DFT results

Compound; Space group; System; Method; Remark; Result
gas-phase ligand exchange CrO2Cl2 + Al(N(CH3)2)3 → CrO2(N(CH3)2)Cl + Al(N(CH3)2)2Cl; -; -; transition-state theory with Eckart tunneling on ωB97M-V//ωB97X-D3(BJ); "not checked against measurements; part of the path wasn't followed, so the barrier may be higher; overstated, as the saddle lies below the reactants"; "log10 of the high-pressure-limit rate constant (cm³ molecule⁻¹ s⁻¹) at 100 °C -12.6; log10 of the high-pressure-limit rate constant (cm³ molecule⁻¹ s⁻¹) at 200 °C -13.2; log10 of the high-pressure-limit rate constant (cm³ molecule⁻¹ s⁻¹) at 300 °C -13.6; log10 of the high-pressure-limit rate constant (cm³ molecule⁻¹ s⁻¹) at 400 °C -13.8"
palladium; Fm3̄m, no. 225; vacancy-trapped argon; r2SCAN+rVV10 on rescaled r2SCAN geometries; "not checked against measurements; run without spin, though r2SCAN would give the crystal moments; the small cell strains the interstitial, raising its energy"; "log₁₀ c_v for 50% Ar trapping at 100 °C (c_v in vacancies per host atom) -70.4; log₁₀ c_v for 50% Ar trapping at 400 °C (c_v in vacancies per host atom) -38.4; log₁₀ c_v for 50% Ar trapping at 800 °C (c_v in vacancies per host atom) -23.6"
substitutional Ti on the Sc sublattice at the Al₃Sc(111)/bilayer graphene coincidence interface; -; one solute in every 0.87 nm², 3:16 surface cells coincident, 30° twist, graphene lattice strained by 1.8% and 1.8%; RPBE+D4; "the same calculation in r2SCAN missed its lab check; an idealized interface, with no sites tried inside the graphene"; change in Griffith work of interfacial separation per solute atom (Rice-Wang, negative if embrittling), solute on the Al₃Sc fracture surface 0.01 eV
Mg at the (112̄1)[11̄00] symmetric tilt grain boundary in hcp Ru; -; 1.19 at/nm² of solute; PBEsol; the same calculation in r2SCAN missed its lab check; lowest segregation energy E_seg,min with respect to the most stable solute site in bulk Ru (negative if bound) -0.63 eV
oxygen interstitial defect in a-In-Zn-O, In/Zn = 5/1; -; mean over 3 sites with 3 In around the defect's anion; HSE06; "a learned potential made the glass; not checked against measurements; it may sooner change its charge at most sites; a lower hop is often missed"; lowest single-hop barrier (charge -2, the spare oxide ion moves on) 0.85 eV
clean h-La₂O₃(0001) surface; -; reacted HCOOH (split into CHO2 (on La) and H (on O)), surface coverage 0.83 nm⁻²; r2SCAN on r2SCAN+rVV10 geometries; other products may be lower; adsorption-induced vacuum level shift ΔE_vac (relative to the surface without adsorbate) 0.02 eV
aqueous-phase scission of the germanium–oxygen bond in Ge(OH)₃-OGe(OH)₃ (a molecular model for GeO₂) by H₃PO₄; -; 1 extra explicit water, etchant concentration 1 mol dm⁻³, secondary associative pathway (the lowest path found is another); PBE0-D3(BJ)/SMD//B3LYP-D4; this method missed its lab check; free energy of activation ΔG_act (25 °C, max. rise from reactants or any prior minimum) 46.9 kJ/mol
2H-MoS2; P63/mmc; Se on S's site next to interstitial H, 2H polytype, at the measured lattice, charge +1, atom: Mo with 5 S at 2.37 to 2.40 Å and 1 Se at 2.53 Å, 2.5 Å from the defect; r2SCAN ΔSCF; such values missed their lab check, which had only other elements; "ΔBE(Mo 3d) vs. defect-free bulk 0.37 eV; initial-state contribution to the Mo 3d core-level shift relative to the perfect crystal 0.39 eV; final-state contribution to the Mo 3d core-level shift relative to the perfect crystal -0.02 eV"
monoclinic ZrO2; P21/c; Ge on Zr's site next to Ti on Zr's site, in its lowest form at each charge; HSE06; "the pair may not be bound; not checked against measurements"; "defect relaxation volume in charge state -3 at E_F = E_VBM 8.0 Å³; relaxation volume ΔV_rel of the -3 charge state, Fermi energy at the conduction band edge 9.7 Å³"
clean, OH-free siloxane surface of α-quartz SiO₂(0001); -; reaction GaMe3 → GaMe2* + Me* (dissociative adsorption), A_cell = 1.44 nm²; r2SCAN+rVV10; "this method missed its lab check on barriers; another bond may react more easily; may be largely strain"; activation energy of the backward reaction 0.24 eV
the gas-phase silylation TaH3Cp2 + SiH4 → TaH3(SiH3)Cp + CpH; -; -; transition-state theory with Eckart tunneling on ωB97M-V//ωB97X-D3(BJ); not checked against measurements; "log10 of the fraction of collisions leading to reaction at 100 °C (high-pressure limit) -34.0; log10 of the fraction of collisions leading to reaction at 200 °C (high-pressure limit) -27.6; log10 of the fraction of collisions leading to reaction at 300 °C (high-pressure limit) -23.5; log10 of the fraction of collisions leading to reaction at 400 °C (high-pressure limit) -20.6"
the gas-phase abstraction Rh(C2H4)2(acac) + NH2 → Rh(CH3C(O)CHC(CH2)O)(C2H4)2 + NH3; -; acac: acetylacetonate; ωB97M-V//ωB97X-D3(BJ); -; "Eckart tunnelling correction κ for the highest-energy TS at 100 °C 8.2; Eckart tunnelling correction κ for the highest-energy TS at 200 °C 3.6; Eckart tunnelling correction κ for the highest-energy TS at 300 °C 2.4; Eckart tunnelling correction κ for the highest-energy TS at 400 °C 1.9"